crystal; space group; case; theory; remark; result
rhombohedral Ga5As4Sb; R3m; -; PBE0; -; calculated band gap 1.05 eV
Al4SeS3; Cm; on the lattice of Ga4SeS3; PBEsol+D3(BJ); -; calculated smallest direct gap 0.766 eV
CdZr3N; Pmmm; -; DFT-PBEsol; without LO-TO splitting; highest zone-center phonon frequency 583 cm⁻¹
LaFBrI; R3m; -; vdW-DF-C09; without LO-TO splitting; highest zone-center phonon frequency 313 cm⁻¹